gallium arsenide (GaAs) (space group #216), periodically ordered alloy containing 1 Cd_Ga per 8 Ga lattice sites, neutral Ga7CdAs8 cell of symmetry F-43m, in tension along [111], other stresses relaxed by r2SCAN meta-GGA (remark: on a coarse k-mesh that may miss the band edges) → bandgap between the highest occupied and lowest unoccupied states at the maximum of the r2SCAN stress–strain curve (zero if the guest species contributes free carriers) 0.00 eV
gaseous CF3C(OH)CHCO by ωB97M-V//ωB97X-D3(BJ) (remark: not checked against measurements) → adiabatic ionization energy 6.81 eV
gaseous SiMe(NC4H8), name: methyl(pyrrolidino)silicon by ωB97M-V without VV10//ωB97X-D3(BJ) (remark: not checked against measurements) → isotropic static electronic polarizability 15.1 Å^3
gas-phase dissociative electron attachment e⁻ + Ti(vinyl)Cl3 → TiCl3 + C2H3⁻ by CCSD(T)//ωB97X-D3(BJ) (remark: not checked against measurements; some of this molecule's thresholds have a large triples correction) → thermodynamic threshold (T = 0 K) 2.05 eV
clean (110) facet of Mo, reaction MoCl5 → MoCl4* + Cl* at a full inhibitor layer of ethanol (bound by EtOH → C2H5O* + ½ H2; 5.9 per nm²), 1.54 nm² cell by rev-vdW-DF2//r²SCAN+rVV10 (remark: not checked against measurements; its electronic state is in doubt; other bonds change too; the inhibitors move aside, over an unknown barrier) → reaction energy from the separated reactants to the adsorbed products -3.32 eV
the gas-phase dissociation Se(NH2) → Se + NH2 by CCSD(T)//ωB97X-D3(BJ) (remark: not checked against measurements) → D_0 2.65 eV
gaseous CuCp(NCMe), name: (acetonitrile)(cyclopentadienyl)copper by r²SCAN-D4//ωB97X-D3(BJ) (remark: not checked against measurements) → vertical ionization potential 6.68 eV, adiabatic ionization energy 6.59 eV, adiabatic electron affinity including structural rearrangement of the anion 0.18 eV, VDE of the anion after isomerisation 1.20 eV
first transition state in the aqueous cleavage of the Si-O bond of SiH2(OH)-OSiH3 (a cluster model of hydrogen silsesquioxane) by HF, 3 further explicit waters, etchant at 1 mol/L, associative path; at this point: Si-F forms and 2 H transfers by ωB97M-V/SMD//B3LYP-D4 → Wiberg index of the scissile Si–O bond to the leaving group 0.58, intrinsic atomic orbital partial charge on the central silicon atom 1.38 e, partial charge on the leaving oxygen from intrinsic atomic orbital analysis -1.04 e, Wiberg bond order of the Si–F bond being formed 0.34
Ce-doped polar orthorhombic HfO$_2$ (Pca2₁) with Ce on 6.25% of cation sites, (111) film at +1% biaxial strain, one quasi-random Hf30Ce2O64 cell, uniform polarization reversal with the polar and spacer layers swapping roles by DFT (PBEsol) (remark: not checked against measurements; another path to the same state is lower) → polarization switching barrier 72.8 meV per formula unit
Cu_Pd in free-standing monolayer penta-PdSe$_2$ by HSE06 hybrid DFT (remark: such sites, shapes and spins missed their lab check) → overall spin moment when the charge is -1 0.0 μ_B, Cu–Se bond length to the nearest neighbor (q = -1) 2.43 Å, Bader charge on Cu (q = -1) 0.42 e
CCCC_ad → CCC_ad + C$_{ad}$ step on the Si-terminated PtSi(011) slab (bulk cell with b < a < c) by harmonic transition-state theory on r²SCAN+rVV10//rev-vdW-DF2 (remark: the same calculation in rev-vdW-DF2 missed its lab check on barriers; the surface itself rearranges) → log10 k$_{fwd}$ (s⁻¹) at 200 °C -20.4, log10 k$_{fwd}$ (s⁻¹) at 300 °C -14.6, log10 k$_{fwd}$ (s⁻¹) at 400 °C -10.6, log10 of the reverse reaction rate per site in s⁻¹ at unit coverages and 300 °C 4.4
cubic tantalum (Ta) (space group #229), Hf solute atom at an Ta lattice site, coherent TB on (112),, after sliding sideways from the ideal structure by PBEsol on r²SCAN geometries (remark: not checked against measurements) → E$_{seg}$ at the site nearest the fault plane, negative for binding -0.132 eV
diamond cubic silicon, Ag at a substitutional site, net spin 2 μB at charge +1 and 1 μB at charge 0 by HISS (remark: the spin is unsure; this method missed its lab check) → donor level (0/+) above E$_v$ 0.38 eV, donor level (0/+) below E$_c$ 1.04 eV; vs measured: Si (Fd-3m): defect level above the valence band = 0.34 eV (for Ag, donor, substitutional), defect level below the conduction band = 0.79 eV (for Ag, donor)
corundum (alumina), Si-H pair ($\mathrm{Si_{Al}}$–$\mathrm{H_{i}}$), in its lowest form at each charge by HSE06 hybrid DFT (remark: the supercell may bias an open shell's anisotropy; not checked against measurements) → CTL (0/-1) referenced to the valence band edge, cell volume changed hydrostatically by -1.5% 6.567 eV, CTL (0/-1) referenced to the valence band edge, cell volume changed hydrostatically by +1.5% 6.394 eV, (0/-1) charge transition level above the VBM at -2% biaxial strain in the (001) plane 6.360 eV, (0/-1) charge transition level above the VBM at +2% biaxial strain in the (001) plane 6.338 eV, Fermi level above E$_V$ at which the stable charge state changes between 0 and -1, for the lowest-energy defect orientation at -1% strain under uniaxial stress along [100] 6.521 eV, Fermi level above E$_V$ at which the stable charge state changes between 0 and -1, for the lowest-energy defect orientation at +1% strain under uniaxial stress along [100] 6.560 eV
the gas-phase dissociative ionization e⁻ + CFClI2 → CClI2⁺ + F + 2 e⁻ by B2GP-PLYP-D3(BJ)//ωB97X-D3(BJ) (remark: this method's mean absolute error is over its lab check's limit) → thermodynamic threshold (T = 0 K) 11.74 eV
amorphous Ga-Zn oxide (Ga:Zn = 5:1), O atom (bonded to 2 Ga and 1 Zn; 3.04 Å from the defect) at an O vacancy holding two H (charge +2; as one H on metal and a hydroxyl; the missing O was bonded to 3 Ga; nearest metals Ga at 1.8 Å, Ga at 1.9 Å, Ga at 2.2 Å, Ga at 3.4 Å and Ga at 3.7 Å) by LAK on r²SCAN geometries (remark: such values missed their lab check; a learned potential made the glass) → NQCC C_Q for ¹⁷O 4.06 MHz